Calculated properties

When Si (Fd-3m) doped with 0.463 at.% substitutional Al (2.3×10²⁰ cm⁻³) (regularly spaced neutral dopants, constrained to the pristine r2SCAN cell) is calculated with DFT-r2SCAN (remark: the same calculation in HSE06 missed its lab check), the change from spin-orbit coupling in the optical effective mass (undoped host with as many holes in rigid bands) is 5 %.
When ethanol adsorbed on β-Si₃N₄(0001) with 6.0 OH/nm² and 6.0 NH/nm² (slab cell with a surface area of 1.50 nm²) is calculated with ωB97M-V//r2SCAN+rVV10 (remark: not checked against measurements; the slab has a lower form), the molecular adsorption energy (negative if bound) is -0.76 eV.
When a Zn atom (bonded to 4 O at 1.89 to 2.06 Å) in non-crystalline In–Ga–Zn oxide with [In]:[Ga]:[Zn] = 4:2:3 (pristine structure from quench run 1) is calculated with DFT-r2SCAN (remark: such values missed their lab check; a learned potential made the glass), the quadrupole coupling C_Q of ⁶⁷Zn is 24.1 MHz and the field-gradient asymmetry η is 0.51.
We ran r2SCAN-D4/SMD//B3LYP-D4 on F⁻-assisted hydrolysis of the Si–Ge bond in Si(GeH₃)(OH)₂-GeH₃ (SiGe cluster model) in aqueous solution (3 extra explicit H2O, [etchant] = 1 M, direct route, no adduct) (remark: this method missed its lab check; the change with temperature is unreliable; ωB97M-V's barriers for Ge and SiGe are far above those from measured etch rates) and found that its log10 of the Eyring rate per bond in s⁻¹ (80 °C, 1 mol/L of etchant) is 3.4.
We ran RPBE//r2SCAN+rVV10 on the reaction Mg* + F* + H2(g) → MgH* + HF(g) at a top Mg atom (originally bonded to 5 F) on MgF₂(110) (A = 1.58 nm² per surface cell) (remark: not checked against measurements; a state may be metastable) and found that its reaction energy of the ligand's uptake is 2.17 eV.
We ran r2SCAN+rVV10 on monolayer MoS₂ with an adsorbed Ru_4 cluster (lowest in energy among the heaped or upright isomers) and found that its shortest Ru-Ru distance within the cluster is 2.45 Å, its shortest distance to a surface S atom is 2.18 Å, its net Bader charge on the cluster is 0.84 e, its net Hirshfeld spin moment on the cluster is 1.6 μB and its adhesion energy against the free cluster frozen in this shape (positive if bound) is 5.70 eV.
We ran transition-state theory on rev-vdW-DF2//r2SCAN+rVV10 on the reaction [C2H6N]* + Hf(OiPr)4 → OiPr* + [C2H6N]Hf(OiPr)3 (Hf(OiPr)4 = tetraisopropoxohafnium) at a full inhibitor layer of bis(dimethylamino)dimethylsilane (bound by SiMe2(NMe2)2 → SiC4H12N* + C2H6N*; 1.3 per nm²) on bare W(110) slab (1.48 nm² surface unit cell, gas-phase pressure of 10 Pa) (remark: not checked against measurements; from a constrained structure, not a true saddle; with estimated vibrations) and found that its log10 of the net rate per site in s⁻¹, ignoring competing reactions (150 °C) is -22.1, its log10 of the net rate per site in s⁻¹, ignoring competing reactions (250 °C) is -19.0 and its log10 of the net rate per site in s⁻¹, ignoring competing reactions (350 °C) is -16.9.
When a Si atom (in SiH; bonded to H, and to 3 Ir of the surface) of reacted SiH4 (split into SiH (on Ir) and 3 × H (on Ir)) on Ir(111) (clean surface) (surface coverage 0.98 nm⁻²) is calculated with RPBE ΔSCF on r2SCAN+rVV10 geometries (remark: its lab check passed, but had no case like this; other products may be lower), the core-level Si 2p3/2 binding energy (from the Fermi level, calibrated to one measured line) is 99.88 eV.
When the reaction MoCl5 → MoCl4* + Cl* at a full inhibitor layer of acetic acid (bound by AcOH + OH* → C2H3O2* + H2O; 5.4 per nm²), less one molecule per cell, on amorphous Al₂O₃ with 7.2 OH/nm² (1.11 nm² surface unit cell, gas-phase pressure of 10 Pa) is calculated with transition-state theory on HSE06-D3(BJ)//r2SCAN+rVV10 (remark: not checked against measurements; a structure isn't fully relaxed; from a constrained structure, not a true saddle; one patch of a glass that a learned potential made; the reference layer relaxed to a lower form; the slab has a lower form; with estimated vibrations), the log10 of the rate constant of the reaction from the adsorbed state in s⁻¹ (400 °C) is -7.1.
When tricarbonyl(trimethylenemethane)ruthenium adsorbed on a full inhibitor layer of acetylacetone (enol) (bound by Hacac + OH* → C5H7O2* + H2O; 3.3 per nm²) on amorphous HfO₂ with 6.7 OH/nm² (slab cell with a surface area of 1.19 nm²) is calculated with r2SCAN+rVV10 (remark: not checked against measurements; one patch of a glass that a learned potential made), the molecular adsorption energy (negative if bound) is -0.55 eV.
When an O atom (bonded to 1 Ga and 3 Zn; 3.45 Å from the defect) at interstitial H (charge +1; as a hydroxyl; nearest metals In at 2.5 Å, Zn at 2.5 Å, Zn at 2.7 Å, Zn at 2.7 Å and In at 2.7 Å) in amorphous InGaZnO4 (cooled at 270 K/ps) is calculated with HSE06 on r2SCAN geometries (remark: such values missed their lab check; a learned potential made the glass), the quadrupole coupling C_Q of ¹⁷O is -3.02 MHz.
We ran LAK on r2SCAN geometries on an O atom (of a hydroxyl; neighbours In at 2.14 Å (which has 6 O), In at 2.17 Å (6 O); H at 0.968 Å; 0.97 Å from the defect) at interstitial H (charge -1; as a hydroxyl; nearest metals In at 2.7 Å, In at 2.8 Å, In at 2.9 Å, Ga at 2.9 Å and Zn at 3.1 Å) in non-crystalline In–Ga–Zn oxide with [In]:[Ga]:[Zn] = 3:1:1 (remark: such values missed their lab check; a learned potential made the glass; it may ionize in a larger cell; metals trap two of the electrons, and in HSE06 such forms are almost never as stable as charge +1; includes a lasting rearrangement of the glass) and found that its quadrupole coupling C_Q of ¹⁷O is -7.18 MHz and its field-gradient asymmetry η is 0.72.
When a surface Si atom (bonded to 4 Ni and Si, and to Cl of the adsorbate; 0.1 Å below the adsorbate-free surface's top heavy atom) beside intact adsorbed SiMeCl3 on clean NiSi(010) surface (indexed in Pnma with b as the shortest axis) (surface coverage 0.89 nm⁻²) is calculated with r2SCAN+rVV10 (remark: the thin slab distorts; the surface is metastable, as it has a lower form; at best metastable, as a reacted form is lower), the shortest bond length Si-Ni is 2.25 Å, the longest bond length Si-Ni is 2.39 Å, the bond length Si-Si is 2.41 Å and the bond length Si-Cl (to the adsorbate) is 2.35 Å.
We ran rev-vdW-DF2//r2SCAN+rVV10 on the etch step (*Si)2(*SiH)Si(NH2) + H2O(g) → (*Si)2Si(NH2)(OH) + *SiH2 (H2O breaking the Si-Si dimer bond) on silicon (100) surface in the 2×1 reconstruction with one hydrogen atom at each end of every dimer (1.18 nm² slab model) (remark: r2SCAN+rVV10 missed its lab check on barriers) and found that its activation barrier (from the adsorbed state) is 1.28 eV, its transition-state energy (relative to the separated reactants) is 0.95 eV and its reverse barrier is 1.85 eV.
We ran r2SCAN+rVV10 on the reaction [C2H3O2]* + HfCp(OMe)3 → OMe* + [C2H3O2]Hf(C5H5)(OMe)2* (HfCp(OMe)3 = (cyclopentadienyl)trimethoxohafnium) at a full inhibitor layer of acetic acid (bound by AcOH → C2H3O2* + ½ H2; 7.6 per nm²), less one molecule per cell, on bare Ru(0001) (1.57 nm² cell) (remark: not checked against measurements) and found that its reaction energy (from the separated reactants to the adsorbed products) is -0.24 eV.
We ran optB88-vdW//rev-vdW-DF2 on the (301) face of tetragonal Pt₂Si in No. 139 (outer planes as cut: Pt/Si/Pt/Pt at depths of 0.0/0.3/0.6/1.3 Å, axes: 4.0 × 4.0 × 6.0 Å) (remark: not checked against measurements) and found that its surface energy is 1.60 J/m2.
When EtI adsorbed on α-cristobalite SiO2(101) with 4.9 single silanols per nm² (coverage 0.61 × 10¹⁴ cm⁻², molecular state) is calculated with r2SCAN+rVV10 (remark: this method missed its lab check), the adsorption energy (negative if bound) is -0.51 eV.
When the gas-phase reaction GeH3I → GeH2 + HI is calculated with ωB97M-V//PBE0-D3(BJ) (remark: not checked against measurements), the reaction enthalpy at 298 K is 215.9 kJ/mol, the Gibbs energy of reaction at 298 K and 1 bar is 173 kJ/mol, the Gibbs energy of reaction at 500 K and 1 bar is 144 kJ/mol and the Gibbs energy of reaction at 700 K and 1 bar is 116 kJ/mol.
We ran r2SCAN+rVV10 on an inhibitor layer of 2,2,6,6-tetramethyl-3,5-heptanedione (enol) (bound by Hthd → C11H19O2* + ½ H2) on bare Cu(111) slab (slab cell with a surface area of 1.48 nm²) (remark: this method missed its lab check on layers' densities and losses) and found that its saturation coverage (until sites run out or further molecules gain over 0.5 eV less than the first) is 1.3 molecules per nm².
When complex of one oxygen vacancy and 2 fluorine atoms near the a-Al₂O₃/a-InGaZn₄O₇ interface (z = 0.2 Å into amorphous Al₂O₃, with z = 0 at interface 1) is calculated with DFT-r2SCAN (remark: one site in one model; shallow levels aren't counted), the stable charge across the gap of amorphous InGaZn4O7 is 0.00 e.
We ran DFT-r2SCAN on Ta at a Σ = 13 (510)[001] symmetric tilt GB in body-centred cubic Mo (lowest-energy site, one solute atom per 0.76 nm²) and found that its shortest Ta-Mo distance from the solute is 2.93 Å, its Bader charge of the Ta solute is 0.69 e and its Voronoi volume of the Ta solute is 19.3 Å³.
We ran BEEF-vdW on rescaled rev-vdW-DF2 geometries on N in place of one Si atom 2.7 Å below the Si-terminated hexagonal MoSi2(10-11) surface (structural relaxation displaces nitrogen from the site) (remark: the same calculation in rev-vdW-DF2 missed its lab check on pure metals) and found that its substitution energy (N taken from gaseous NH3 minus 3/2 H2, Si returned to solid Si) is 2.77 eV and its segregation energy (from the like site 4.5 Å deep, negative if this site is favored) is -1.13 eV.
When an O atom (bonded to 2 Ga and 1 Zn; 3.30 Å from the defect) at interstitial H (charge +1; as a hydroxyl; nearest metals Ga at 2.4 Å, Zn at 2.5 Å, Ga at 2.7 Å, Ga at 2.8 Å and Zn at 2.8 Å) in a-Ga-Zn-O (cation ratio Ga:Zn = 2:1) is calculated with HSE06 on r2SCAN geometries (remark: such values missed their lab check; a learned potential made the glass), the quadrupole coupling C_Q of ¹⁷O is 6.05 MHz.
When Mo(NH2)(CO)5 adsorbed on Mo/N-terminated β-Mo2N(001) is calculated with rev-vdW-DF2, the Mo-N bond length within the adsorbate is 2.39 Å.
When Sc-doped wurtzite GaN with Sc on 8.33% of cation sites (film orientation (0001), -3% biaxial strain, Ga₄₄Sc₄N₄₈ simulation cell, one quasi-random structure) is calculated with r2SCAN+rVV10 (remark: not checked against measurements), the electromechanical coupling kt² is 0.6 %.
When substitutional N at the O site in a-InGaZnO with In:Ga:Zn = 1:1:2 (site: O, original first shell: 3 Zn at 1.96/1.97/2.12 Å + 1 In at 2.17 Å) is calculated with DD-PBE0 (remark: a learned potential made the glass; not checked against measurements, and a related check on crystals missed; a single hole may be bound too weakly; one site in one model), the transition level below conduction band (+1/0) is 2.14 eV, the transition level below conduction band (0/-1) is 1.16 eV, the transition level above valence band (+1/0) is 1.24 eV and the transition level above valence band (0/-1) is 2.22 eV.
When H₃PO₄-induced Si–Si bond scission in the silicon model cluster SiH(SiH₃)₂–SiH₃ in the aqueous phase (3 extra explicit H2O, [etchant] = 1 M, direct route, no adduct) is calculated with LC-ωPBE-D3(BJ)/SMD//B3LYP-D4 (remark: this method missed its lab check), the Gibbs energy barrier at 25 °C (largest rise from the reactants or any minimum reached first) is 155.0 kJ/mol and the log10 of the Eyring rate per bond in s⁻¹ (25 °C, 1 mol/L of etchant) is -14.4.
When the reaction O-H* + GaEt3 → O-GaEt2* + C2H6 (first ligand exchange) on hydroxylated In₂O₃ (bixbyite) (111), 3.4 bridging OH/nm^2 (lateral cell area of 1.78 nm²) is calculated with rev-vdW-DF2//r2SCAN+rVV10 (remark: r2SCAN+rVV10 missed its lab check on barriers), the activation barrier (from the adsorbed state) is 0.80 eV, the transition-state energy (relative to the separated reactants) is -0.46 eV, the reverse barrier (from the adsorbed products) is 1.69 eV and the overall barrier (largest rise from any state to a later one, desorption included) is 0.80 eV.
We ran ωB97M-V//ωB97X-D3(BJ) on gaseous OsOCl (name: chlorooxoosmium) (remark: not checked against measurements; spin-contaminated) and found that its adiabatic electron affinity is 2.28 eV and its anion vertical detachment energy is 2.80 eV.
When gaseous Bi(OtBu) (name: (tert-butoxo)bismuth) is calculated with ωB97M-V//ωB97X-D3(BJ) (remark: the singlet is spin-contaminated, so the true gap is probably about twice this), the electronic energy of the singlet relative to the triplet is 0.22 eV.
We ran DFT-HSE06 on an O monovacancy adjacent to a Zn monovacancy in B4 OZn (minimum-energy configuration at every charge state) (remark: not checked against measurements) and found that its relaxation volume (charge 0) is 8.7 Å³, its slope of the formation energy with tensile biaxial strain in the (001) plane (charge 0) is -97 meV/% and its slope of the formation energy with tensile strain under uniaxial stress along [100] (charge 0) is -27 meV/%.
We ran DFT-r2SCAN on a Mo-on-Ti substitution in cubic RuTi in No. 221 (Δμi ≤ 0 and vacancy E_f ≥ 0 as the only bounds on the rich limits, no limits from other compounds) (remark: not checked against measurements) and found that its solution energy (Ru-rich, Mo from bulk Mo) is 0.48 eV and its solution energy (Ti-rich, Mo from bulk Mo) is 2.17 eV.